Calculated properties

In2GaAs3 (100) surface (Imm2, No. 44), thickness t = 4.3 Å by DFT-PBE -> IP 5.1 eV
LaAgO2 (11-20) surface (P63/mmc, No. 194), thickness t = 3.8 Å by DFT (r2SCAN) -> IP 4.9 eV
BiSbSeTe2 (C2/m, No. 12), two-dimensional (2D) nanosheet, layer count 2 by PBE+D4 -> IP 5.0 eV
Ga2AlP2Sb (11-20) surface (P3m1, No. 156), thickness t = 6.1 Å by DFT-PBE -> IP 5.1 eV
ordered GaTe0.5Se0.5 (R3m, No. 160), two-dimensional (2D) nanosheet, layer count 1 by rev-vdW-DF2 (remark: doubtful) -> IP 5.3 eV
ordered SnS0.5Te0.5 (11-20) surface (R-3m, No. 166), thickness t = 8.5 Å by hybrid DFT (HSE06) -> IP 4.7 eV
SnGeSb2Te5 (Cm), (010) surface, 12.4 Å film by DFT (r2SCAN) -> IP 4.6 eV
ordered Cd0.5Hg0.5S (100) surface (Pmn21, No. 31), thickness t = 12.7 Å by revTPSS -> IP 5.7 eV
α-cristobalite SiO2 (P41212), (100) surface, 7.6 Å film by DFT-PBEsol -> IP 8.0 eV [experiment: SiO2 (amorphous): ionisation energy = 9.4 eV]
YAlO3 (R-3c), (11-20) surface, 5.3 Å film by DFT (LDA) -> IP 6.7 eV
ordered InP0.4Sb0.6 (100) surface (Imm2, No. 44), thickness t = 6.6 Å by DFT (LDA) -> IP 5.0 eV
MgZnO2 (R-3m), (11-20) surface, 4.5 Å film by DFT-PBE -> IP 4.3 eV